Calculated properties

a-InGaZnO₄ model prepared by cooling at 270 K/ps, metal with a share of the trapped electrons at an O vacancy (charge 0) by LAK ΔSCF on r2SCAN geometries (remark: not checked against measurements; a learned potential made the glass; some sites aren't minima in HSE06; some sites include a lasting rearrangement of the glass) -> In 3d XPS binding-energy shift from the element's average in the defect-free film (mean over 28 In-occupied sites) -0.23 eV, In 3d CLS (min. of 28 In sites, site BE minus average In BE in the defect-free film) -0.79 eV, In 3d core-level binding energy shift relative to the In average in the defect-free film (maximum over 28 sites where the atom is In) 0.30 eV, site-to-site variation (1σ) in the In 3d core-level shift across the 28 sites where the atom in question is In 0.26 eV, mean In 3d binding energy of the 5 sites bound to 3 O minus that of all In atoms in the defect-free film -0.09 eV, mean In 3d binding energy of the 16 sites bound to 4 O minus that of all In atoms in the defect-free film -0.30 eV
an O vacancy near the interface of amorphous Al2O3 on amorphous InGaZn4O7, 5.2 Å into the amorphous Al2O3 from interface 1, total charge +1, reaction: H in the O vacancy → the vacancy + H on a nearby anion by DFT-r2SCAN (remark: one path at one site in one model; the products have a lower arrangement; not checked against measurements) -> reaction energy (negative = exothermic) 2.71 eV
amorphous SiO₂ with 4.1 OH/nm², reaction O-H* + RuO4 → O-RuO3(OH)* at a full inhibitor layer of 2,2,6,6-tetramethyl-3,5-heptanedione (enol) (bound by Hthd + OH* → C11H19O2* + H2O; 1.4 per nm²), 1.45 nm² supercell by rev-vdW-DF2//r2SCAN+rVV10 (remark: not checked against measurements; one patch of a glass that a learned potential made; the reference layer relaxed to a lower form; the slab has a lower form) -> ΔE‡ relative to the separated reactants 1.08 eV, ETS − EIS, with the adsorbed state as initial state (IS) 1.42 eV, inhibitor-induced shift in transition-state energy (inhibited minus uninhibited surface, each at its best site) 0.37 eV, reaction energy to the adsorbed products, relative to the separated reactants 0.72 eV
Mg in place of one Ni atom 0.7 Å below the Si-terminated NiSi2(111) surface, Mg relaxes off the site by rev-vdW-DF2 (remark: this method missed its lab check on pure metals) -> incorporation energy of Mg in place of Ni with respect to crystalline Mg and ferromagnetic crystalline Ni 1.57 eV
V_O defect in amorphous In-Ga-Zn oxide, In/Ga/Zn = 5/1/6, 162-atom cell, configuration 5 by HSE06 (relaxed in HSE06) + transition-state theory with r2SCAN prefactors (remark: a learned potential made the glass; not checked against measurements) -> Arrhenius Ea of defect diffusivity D, charge +2, 100–400 °C 1.06 eV, base-10 logarithm of the diffusivity prefactor D0 in cm²/s in the +2 charge state, 100–400 °C -1.2
Nb on W's site in free-standing monolayer WSe2 (2H) under 2% biaxial tension by r2SCAN+rVV10 (remark: a lower bound, as the guest's own compounds aren't counted; not checked against measurements) -> formation energy of the neutral defect under W-rich conditions, with μ_Nb referenced to bcc Nb -1.11 eV, formation energy of the neutral defect under Se-rich conditions, with μ_Nb referenced to bcc Nb -2.69 eV
amorphous In-Ga-Zn-O (In:Ga:Zn = 4:1:1), In atom (bonded to 5 O; to 6 O without the defect; 2.57 Å from the defect) at an O vacancy (charge +2; the missing O was bonded to 3 In and 1 Zn; nearest metals In at 2.4 Å, In at 2.6 Å, Zn at 2.6 Å, In at 2.7 Å and In at 3.3 Å) by DFT-r2SCAN (remark: such values missed their lab check, which had only other elements; a learned potential made the glass) -> ¹¹⁵In C_Q 353 MHz, electric-field-gradient (EFG) asymmetry η 0.45
CuAl2 in I4/mcm, interstitial H, another low site, H next to 2 Al, 1.40 Å from the nearest ideal Al site by RPBE on rescaled r2SCAN geometries (remark: not checked against measurements) -> ZPE-uncorrected site energy measured from the r2SCAN-preferred hydrogen site (2-fold coordinated by aluminum) 0.00 eV